Calculated properties

[LAK on r²SCAN geometries] amorphous InGaZnO4 of low density (5.53 g/cm³), O atom (bonded to 3 In and 1 Zn; 3.67 Å from the defect) at interstitial H (charge -1; as H on metal; nearest metals Zn at 1.7 Å, In at 1.9 Å, Zn at 2.9 Å, In at 2.9 Å and In at 3.4 Å) (remark: such values missed their lab check; a learned potential made the glass; usually not the lowest form at this charge): quadrupole coupling C_Q of ¹⁷O = -2.04 MHz
[DD-r²SCAN] diamond cubic Si in #227, copper in an interstitial position neighboring a substitutional zinc atom (Cuᵢ–Zn(Si)), in its lowest form at each charge: lowest principal value of the elastic dipole (positive if it expands the crystal) (charge -1, Fermi level at the valence band top) = 3.0 eV, middle principal value of the elastic dipole (positive if it expands the crystal) (charge -1, Fermi level at the valence band top) = 3.0 eV, highest principal value of the elastic dipole (positive if it expands the crystal) (charge -1, Fermi level at the valence band top) = 5.7 eV
[r²SCAN+rVV10] 8-cation-layer free-standing (111) slab of cubic P4̄3m HfO₂, bare, held to its symmetry (remark: not checked against measurements; keeps its phase only while its symmetry is held; the k-mesh can miss a band edge): electron affinity (from the bulk band edge, face with the higher vacuum level) = 2.80 eV, electron affinity (from the bulk band edge, face with the lower vacuum level) = 2.76 eV
[RPBE on rescaled rev-vdW-DF2 geometries] inward diffusion of H at the Ru(0001) surface, the most weakly bound atom of an adsorbed layer of 15.7 H atoms/nm² (9 per cell), with the others left on the surface, from its most stable site on the surface to that up to 2.15 Å deep (remark: not checked against measurements): overall barrier (without zero-point energy) = 0.88 eV
[r²SCAN+rVV10] a-SiO₂ (normal density, bond-switching model), reaction Si-O + NH3 → Si-NH2 + H-O of one molecule with one Si-O bond, at one 1.61 Å bond picked as typical, with the attacked Si bonded to 4 O, and the leaving O to 2 Si at an angle of 146° to the bond, at the transition state (remark: the glass is a bond-switching model): imaginary wavenumber with the rest of the glass held still = 481 cm-1, distance from the attacked Si to the leaving O = 2.19 Å, distance from the attacked Si to the molecule's N = 1.80 Å, distance from the molecule's N to the transferred H = 1.36 Å, distance from the leaving O to the transferred H = 1.12 Å
[r²SCAN+rVV10//rev-vdW-DF2] CH₃CH₂C(O)CHCHCHCHCH* + O* → CH₃CH₂C(O)CHCHCCHCH* + OH* step on the (110) surface of Mo (remark: the same calculation in rev-vdW-DF2 missed its lab check): activation barrier from the separately adsorbed reactants = 1.50 eV
[r2SCAN] a-In-Ga-O (cation ratio In:Ga = 1:2), In atom (bonded to 6 O; 3.89 Å from the defect) at interstitial H (charge +1; as a hydroxyl; nearest metals Ga at 2.3 Å, In at 2.5 Å, In at 2.5 Å, Ga at 2.7 Å and Ga at 2.9 Å) (remark: such values missed their lab check, which had only other elements; a learned potential made the glass): quadrupole coupling C_Q of ¹¹⁵In = 124 MHz, field-gradient asymmetry η = 0.59
[optB88-vdW//rev-vdW-DF2] elementary step cyclo[CH₂CH₂CH₂CH₂CH]* → cyclo[CH₂CH₂CH₂CHCH]* + H* on the Rh(111) surface (remark: the same calculation in rev-vdW-DF2 missed its lab check; the saddle is mainly another motion than the bond's breaking): activation barrier from the adsorbed reactant = 0.28 eV
[transition-state theory on r²SCAN+rVV10] amorphous Si3N4 with 4.3 NH2 and 4.3 NH per nm², reaction [C5H7O2]* + Ru(cymene)(chd) → [C5H7O2]Ru(cymene)* + chd (Ru(cymene)(chd) = (1,3-cyclohexadiene)(p-cymene)ruthenium) at a full inhibitor layer of acetylacetone (enol) (bound by Hacac + NH2* → C5H7O2* + NH3; 3.4 per nm²), less one molecule per cell,, 1.16 nm² cell, gas at 10 Pa (remark: not checked against measurements; crowded by its periodic images; from a constrained structure, not a true saddle; its edge-sharing tetrahedra may be unusually reactive; one patch of a glass that a learned potential made; the products lie above the transition state; the slab has a lower form; with estimated vibrations): Arrhenius activation energy of the reaction from the adsorbed state (250 °C) = 2.67 eV, log10 of the prefactor of the reaction from the adsorbed state in s⁻¹ (250 °C) = 14.2, log10 of the rate constant of the reaction from the adsorbed state in s⁻¹ (250 °C) = -11.4
[rev-vdW-DF2] OH* dissociation to H* and O* on the Si-terminated (112) surface of tetragonal MoSi₂ (remark: not checked against measurements): reaction energy (each species adsorbed separately) = -0.08 eV
[r²SCAN on r²SCAN+rVV10 geometries] hydrogenated amorphous silicon, with 10% H (modelled as H12Si108), reaction Si-H + HF → Si-F + H2 of one molecule with one Si-H bond, at one 1.5 Å bond picked for a low product, with the attacked Si bonded to 1 H and 3 Si, and the leaving H to 1 Si (remark: barely checked against measurements; a learned potential made the glass; probably about 0.2 eV too low, to judge by coupled cluster on molecules): activation barrier (from the molecule's lowest state beside the bond) = 1.46 eV
[RPBE] Se impurity at the Σ5 (310)[001] symmetric tilt grain boundary in face-centered cubic Cu, one solute atom per 0.81 nm² (remark: the same calculation in r2SCAN missed its lab check): segregation energy from a substitutional site in bulk Cu (negative if bound) (most stable site) = -0.73 eV
[r²SCAN with semicore states] amorphous In-Ga-Zn-O (In:Ga:Zn = 2:3:1), O atom (bonded to 1 In, 1 Ga and 1 Zn at 1.83 to 2.13 Å), defect-free, quenched sample 1 (remark: such values missed their lab check; a learned potential made the glass): quadrupole coupling C_Q of ¹⁷O = 4.05 MHz
[r²SCAN+rVV10 on rescaled r²SCAN geometries] NiSi in Pnma, F trapped at a vacancy of Si, F next to 3 Ni, including the vacancy's formation, F taken from F2 gas, removed Si referred to the pure element (remark: not checked against measurements): solution energy (without zero-point energy) = -0.18 eV, solution energy (with zero-point energy from r2SCAN) = -0.17 eV
[DD-PBE0 on r²SCAN+rVV10 geometries] perovskite SrTiO₃ with 1 N and 1 F both substituting for O per 4 formula units, lowest arrangement found, stress-free, space group Pm (remark: not checked against measurements; functionals give different space groups): calculated band gap = 3.0 eV
[LAK + Boltzmann transport with a constant relaxation time] Ni3Sb in Pmmn, r2SCAN structure, axes a < c < b (remark: the same calculation in r2SCAN missed its lab check on Hall coefficients for a constant mean free path): ordinary weak-field Hall coefficient at 295 K (negative if electron-like) (field along a) = 1.37 ×10⁻¹⁰ m³/C, ordinary weak-field Hall coefficient at 295 K (negative if electron-like) (field along b) = -0.188 ×10⁻¹⁰ m³/C, ordinary weak-field Hall coefficient at 295 K (negative if electron-like) (field along c) = 0.166 ×10⁻¹⁰ m³/C, ordinary weak-field Hall coefficient at 295 K (negative if electron-like) (averaged over directions) = 0.450 ×10⁻¹⁰ m³/C
[r2SCAN] a-Ga-Zn-O (cation ratio Ga:Zn = 2:1), Zn atom (bonded to 4 O; 3.64 Å from the defect) at an O vacancy (charge +2; the missing O was bonded to 3 Ga; nearest metals Ga at 2.4 Å, Ga at 2.5 Å, Ga at 2.6 Å, Ga at 2.8 Å and Zn at 3.0 Å) (remark: not checked against measurements; a learned potential made the glass; includes a lasting rearrangement of the glass; without the cell's charged background, about 0.2 eV higher per unit of positive charge; with the core hole its sign may differ): initial-state Zn 1s binding-energy shift (relative to its element's mean in the defect-free film) = 0.34 eV, initial-state Zn 1s binding-energy shift (relative to the same atom without the defect) = -0.12 eV